Computed values

1. a-InGaZnO<sub>4</sub> (cooling rate 270 K/ps), In atom (neighbours O at 2.02, 2.08, 2.10, 2.27 and 2.35 Å; nearest metal In at 3.28 Å; 6.81 Å from the defect) at an O vacancy holding one H (charge 0; as H on metal; the missing O was bonded to 2 In and 1 Zn; nearest metals In at 1.8 Å, In at 2.0 Å, In at 2.6 Å, Ga at 3.2 Å and Ga at 3.3 Å): LAK on r2SCAN geometries (remark: a learned potential made the glass; this form is never the stable one in HSE06) site-projected s spin magnetisation (PAW sphere) 0.002 electrons, p-projected spin density integrated over the atomic PAW sphere 0.001 electrons, spin-up minus spin-down d occupation in the atom's PAW sphere 0.000 electrons